Calculated properties

We ran HSE06@PBE on ordered Ga0.5Al0.5N in R-3m, #166 (-0.8% strain applied along the [0001] axis) and found that its calculated smallest direct gap is 4.203 eV.